Simulation summary

The reaction O-H* + Ru(cymene)(chd) → O-Ru(chd)(cymene·H)* (Ru(cymene)(chd) = (1,3-cyclohexadiene)(p-cymene)ruthenium) at a full inhibitor layer of (dimethylamino)trimethylsilane (bound by SiMe3(NMe2) + H* → SiC3H9* + C2H7N; 2.8 per nm²), less one molecule per cell, on amorphous SiO2 with 4.1 OH per nm² (1.45 nm² cell) was studied in HSE06-D3(BJ)//r2SCAN+rVV10 (remark: not checked against measurements; one patch of a glass that a learned potential made; the slab has a lower form), where its transition-state energy (relative to the separated reactants) equals 1.77 eV, its activation barrier (from the adsorbed state) equals 2.73 eV, its shift of the transition-state energy by the inhibitor (inhibited less uninhibited surface, each at its best site) equals 1.42 eV and its reaction energy (from the separated reactants to the adsorbed products) equals 0.58 eV.
An ordered monolayer of the phosphonic acid C11H26NO3P (R-PO(OH)2 → RPO3H* + H*, R = 11-aminoundecyl, H* on a surface anion) on bare monoclinic HfO2(-111) (2.29 molecules per nm², 1 per cell) was studied in optB88-vdW on rev-vdW-DF2 geometries (remark: this kind of calculation missed its lab check; such changes were mostly too negative; protons moved, so the layer isn't quite the equation's product), where its change in work function on coating (the step in the vacuum level, with no band bending) equals -1.92 eV.